First-principles data

Q: What does B3LYP-D4/C-PCM with no outer waters give for the aqueous species VO<sub>3</sub>(OH)²⁻ (singlet, tetrahedral structure)?
A: The bond distance between vanadium and the oxo oxygen is 1.678 Å and the V–O<sub>OH</sub> distance is 1.878 Å.